{"compound": "ordered Hf0.5Ti0.5Si0.5Ge0.5", "space_group": "Pm, No. 6", "method": "DFT-r2SCAN", "electronic DOS in a window of about ±0.4 eV centered on the Fermi energy [states/eV per atom]": 0.329}
{"compound": "TaS2", "system": "sheet, two layers, parallel, S over a hollow", "method": "PBE+D3(BJ)", "electronic DOS in a window of about ±0.2 eV centered on the Fermi energy [states/eV per atom]": 0.734, "interlayer binding energy E_b of the two sheets [J/m²]": 0.521}
{"compound": "Pd2Cu2InSnBi2", "space_group": "P3m1, No. 156", "system": "2/2 superlattice", "method": "DFT-r2SCAN", "mass per unit volume [g/cc]": 9.951, "average nearest-neighbor distance [Å]": 2.688, "lattice parameter a [Å]": 4.215, "unit cell dimension c [Å]": 21.50, "Sn–neighbour distance averaged over the 6 closest atoms [Å]": 2.762, "In–neighbour distance averaged over the 6 closest atoms [Å]": 2.763}
{"compound": "Ba4BiSb", "space_group": "P4/mmm", "system": "2 + 2 superlattice", "method": "WC", "bulk modulus B [GPa]": 29}
{"compound": "Cd2AsCl", "space_group": "P3m1, No. 156", "method": "PBEsol0", "computed energy band gap [eV]": 0.00}
{"compound": "ordered Al0.25In0.25Ga0.5Sb0.25As0.75", "space_group": "P3m1, No. 156", "system": "3/3 superlattice", "method": "SevenNet-0+D3(BJ) (machine-learned potential)", "mean atomic volume [Å^3/atom]": 25.5}
{"compound": "ZrSnSe2S2", "space_group": "P2/m, No. 10", "system": "2/2 superlattice", "method": "PBE+D3(BJ)", "ΔE_f [eV/atom]": -0.91}
{"compound": "NaAgSe", "space_group": "P4/mmm, No. 123", "system": "2/2 superlattice", "method": "DFT-r2SCAN", "mean atomic volume [Å^3/atom]": 23.5}